Calculations on the (110) surface of Pt4NiAu (space group P4/mmm) (7.8 Å film) with WC yield a WF of 5.3 eV.
Calculations on the (010) face of Sc6AsS5 (space group C2/m) (16.5 Å thick film) with HSE06 yield a WF of 2.8 eV.
Calculations on the (10-11) surface of SnTe2 (space group P-3m1) (9.3 Å film) with optB86b-vdW yield a WF of 4.9 eV.
Calculations on the (010) face of Ba2AgIn2 (space group C2/m) (10.4 Å thick film) with HSE06 yield a WF of 2.9 eV.
With GGA-PBEsol, we obtain for the (100) face of Ir3Zn (space group Imm2) (8.2 Å thick film) a WF of 4.9 eV.
Calculations on a (110)-oriented film of Cs2TcBr6 (film thickness ~11 Å, plane indexed on the ordered lattice) with GGA-PBEsol yield a WF of 5.3 eV.
With HSE06, we obtain for the (010) surface of TaNbNi (space group Fddd) (8.4 Å film) a WF of 4.2 eV.
Calculations on the (010) face of Nb3MoCN2 (space group Immm) (10.9 Å thick film) with GGA-PBEsol yield a WF of 3.6 eV.
With r²SCAN+SOC, we obtain for the (110) face of ZrPtPdIn (space group F-43m) (6.9 Å thick film) a WF of 4.1 eV.
Calculations on the (0001) surface of Pd2Se3 (space group R-3c) (10.9 Å film) with LDA yield a WF of 5.4 eV.
Calculations on the (101) face of SrRu2Ge2 (space group I4/mmm) (4.0 Å thick film) with GGA-PBEsol yield a WF of 4.6 eV.
Calculations on a (001)-oriented film of MnNi2 (parent-cubic {100} orientation, with a thickness of about 11 Å) with GGA-PBEsol yield a WF of 4.7 eV.
Calculations on the (101) surface of Fe4Rh5Cu (space group P4/mmm) (5.8 Å film) with HISS yield a WF of 3.9 eV.
Calculations on the (11-20) surface of CoNi (space group P-6m2) (7.4 Å film) with GGA-PBEsol yield a WF of 4.5 eV.
Calculations on the (0001) face of Co3PtNi3 (space group P6_3/m) (10.2 Å thick film) with GGA-PBEsol yield a WF of 5.2 eV.
With LDA, we obtain for the (11-20) surface of AgRu (space group R-3m) (6.8 Å film) a WF of 4.6 eV.